Compound & Symmetry & Case & Functional & Result \\
\hline
CsCl-type CoSi & Pm-3m & - & r2SCAN+rVV10 & density of states within about 0.4 eV of the Fermi level 0.492 states/eV per atom; spin polarisation near the Fermi level -63.48 %; largest spin moment on one atom 0.968 μB \\
rhombohedral LaFeO3 & R-3c & Ca substituting for La, 12.5% Ca & r2SCAN+rVV10 & density of states within about 0.4 eV of the Fermi level 0.238 states/eV per atom; spin polarisation near the Fermi level -15.00 %; net spin moment of the cell 37.61 μB; largest spin moment on one atom 3.886 μB \\